DFT results

| compound | symmetry | method | remark | result |
|---|---|---|---|---|
| Mg2Rh12As7 | P-6 | r2SCAN meta-GGA | - | states at the Fermi level 0.47 per eV per atom |
| CrB2O4 | C2/c | r2SCAN+U | elastically unstable | density 3.92 g/cm³ |
| ordered Sr0.5Ca0.5S | P4/mmm | r2SCAN+rVV10 | - | distance to the next valence band 0.00 eV |
| Y3Mg3Pt2Ag | P-62m | r2SCAN meta-GGA | - | shear modulus 24.7 GPa; Young's modulus 67.3 GPa; Poisson ratio 0.36; density 7.08 g/cm³; hydrostatic bulk modulus 80.9 GPa; universal anisotropy index 0.30 |
| ordered UGa1.5Al0.5 | P6_3/mmc | r2SCAN meta-GGA | - | field gradient Vzz (Ga) 7.40 ×10²¹ V/m²; field gradient's asymmetry (Ga) 0.04; quadrupole coupling size (Ga) 30.6 MHz; highest NQR line (Ga) 15.3 MHz; field gradient Vzz (Al) 1.10 ×10²¹ V/m²; field gradient's asymmetry (Al) 0.00 |
| MgAu7Ga2Bi2 | C2/m | r2SCAN meta-GGA | - | interband ε2 (3 eV) 6.8; interband ε2 (5 eV) 4.6 |
| RbNpSeS | R3m | r2SCAN+rVV10 | - | nearest neighbours (Np–S) 2.85 Å; nearest neighbours (Np–Se) 2.95 Å; nearest neighbours (Rb–S) 3.35 Å |
| Y2ScNi2 | C2/m | r2SCAN meta-GGA | - | plasma frequency 2.43 eV; rms Fermi velocity 2.52 ×10⁵ m/s; resistivity times mean free path 22.0 ×10⁻¹⁶ Ω m²; lowest plasma frequency 1.72 eV; highest plasma frequency 3.26 eV; resistivity times mean free path along best axis 12.9 ×10⁻¹⁶ Ω m² |
| Ra2SnTe2S2 | P2_1/m | r2SCAN+rVV10 | - | nearest neighbours (Sn–S) 2.41 Å; nearest neighbours (Sn–Te) 2.72 Å; nearest neighbours (Ra–S) 3.28 Å |
| Sr3GaAlSn2 | Imm2 | r2SCAN meta-GGA | - | mean Bader charge (Sr) 1.35 e; mean Bader charge (Ga) -1.17 e; mean Bader charge (Al) 0.62 e; mean Bader charge (Sn) -1.75 e |
| Mn2Pt5Zn | Pbam | r2SCAN meta-GGA | - | mean Bader charge (Mn) 1.08 e; mean Bader charge (Pt) -0.55 e; mean Bader charge (Zn) 0.60 e |
| Rb2In2Sb2O | C2/m | r2SCAN+rVV10 | - | quadrupole coupling size (In) 64.4 MHz; highest NQR line (In) 10.7 MHz; field gradient Vzz (Sb) -7.88 ×10²¹ V/m²; field gradient's asymmetry (Sb) 0.77; quadrupole coupling size (Sb) 103 MHz; highest NQR line (Sb) 28.4 MHz |